Computed values

Compound; System; Functional; Remark; Activation energy from the initial state [eV]
Si(111) with one H on each top Si atom; etch step Cl(g) → Cl (on the site's own Si), with none of the surface's bonds parted (the first reaction of Cl• near the Si-Si back bond of (*Si)3SiCl), 1.15 nm² surface cell; r²SCAN+rVV10; "this method missed its lab check on barriers; a barrierless path may exist; a structure isn't fully relaxed; another bond may react more easily; its electronic state is in doubt; semilocal DFT tends to lower or remove radicals' barriers; the etchant has already bound at the start; the saddle may be that of another motion"; 0.31